1. amorphous SiO2 with a methylated surface, used as a model of SiOCH, having 2.8 Si-CH3 and 1.4 OH per square nanometer, H2O adsorbed on a full inhibitor layer of bis(dimethylamino)dimethylsilane (bound by SiMe2(NMe2)2 + H* → SiC4H12N* + C2H7N; 0.7 per nm²), 1.45 nm² cell: rev-vdW-DF2//r²SCAN+rVV10 (remark: r2SCAN+rVV10 missed its lab check on layers' densities and losses; one patch of a glass that a learned potential made; the slab may have a lower form) molecular adsorption energy (negative if bound) -0.28 eV
2. clean W(110) surface, H2O adsorbed on a full inhibitor layer of butanal (bound by butanal → C4H7O* + ½ H2; 4.0 per nm²), 1.48 nm² cell: rev-vdW-DF2//r²SCAN+rVV10 (remark: r2SCAN+rVV10 missed its lab check on layers' densities and losses) molecular adsorption energy (negative if bound) -0.63 eV
3. a-Al2O3 with a surface OH coverage of 7.2 per nm², SnCl4 adsorbed, 1.11 nm² cell: r²SCAN+rVV10 (remark: not checked against measurements; one patch of a glass that a learned potential made; the slab has a lower form) molecular adsorption energy (negative if bound) -1.61 eV
4. a-Si3N4 with an areal density of 4.3 per nm² for NH2 and 4.3 per nm² for NH, Mo(CO)6 adsorbed on a full inhibitor layer of hexafluoroacetylacetone (enol) (bound by Hhfac + NH2* → C5HO2F6* + NH3; 1.7 per nm²), 1.16 nm² cell: r²SCAN+rVV10 (remark: not checked against measurements; one patch of a glass that a learned potential made; the slab has a lower form) molecular adsorption energy (negative if bound) -0.53 eV
5. clean Ru(0001) surface, butyltrihydroxysilane adsorbed, 1.01 nm² cell: optB88-vdW//r²SCAN+rVV10 (remark: not checked against measurements) molecular adsorption energy (negative if bound) -1.43 eV